DFT results

Pd3Ta (Pm-3m)
functional: WC
lowest optical phonon frequency at Γ (imaginary shown as negative): 110.2 cm⁻¹

B1 lead monosulfide, +1.2% [001]/[110] shear strain
functional: optB86b-vdW
lowest optical phonon frequency at Γ (imaginary shown as negative): 79.25 cm⁻¹